Q: What does harmonic transition-state theory on r2SCAN+rVV10//rev-vdW-DF2 give for the CHCHCHCHCHO* + O* → CCHCHCHCHO* + OH* step on the (111) surface of Ni (remark: the same calculation in rev-vdW-DF2 missed its lab check on barriers)?
A: The log10 k_fwd (s⁻¹ per site, unit coverages) at 200 °C is 0.7, the log10 k_fwd (s⁻¹ per site, unit coverages) at 300 °C is 2.9, the log10 k_fwd (s⁻¹ per site, unit coverages) at 400 °C is 4.4 and the log10 of the reverse rate constant in s⁻¹ at 300 °C, per site at unit coverages is 3.7.

Q: What does ωB97M-V/C-PCM//B3LYP-D4 give for HF2⁻-induced Si–C bond scission in Si(OH)F2–CH3 (low-k OSG cluster model) in aqueous solution (explicit solvation by 3 further H2O, 1 mol dm⁻³ etchant, by an associative mechanism) (remark: this method missed its lab check)?
A: The Gibbs free energy of association of the separated reactants into the reactant complex at 25 °C is 19.9 kJ/mol, the ΔG of TS1 for Si-F bond formation at 25 °C with respect to the separate reactants is 31.5 kJ/mol, the relative free energy ΔG of the adduct IM1 at 25 °C (separated reactants taken as zero) is 19.1 kJ/mol, the Gibbs free energy of TS2 (Si–F bond formation with H transfer) relative to the separated reactants at 25 °C is 74.6 kJ/mol, the Gibbs free energy of the second intermediate (adduct) relative to the separated reactants at 25 °C is 75.1 kJ/mol and the ΔG(TS3, 3 H transfers) vs. separated reactants at 25 °C is 85.8 kJ/mol.